Simulation summary

formula  space group  functional  computed electronic band gap [eV]  observed
Nb2O5  Cmmm  PBEsol  1.5  Nb2O5 (phase not stated): band gap 3.4 eV (n-type)
tetragonal Mg2CdZnSe4  P4/mmm, No. 123  PBEsol  0.0  -